Computed values

Calculations on CrMoO12V3 (space group C2) with r²SCAN+U yield a theoretical density of 4.09 g/cc and an energy relative to competing phases of 44 meV atom⁻¹.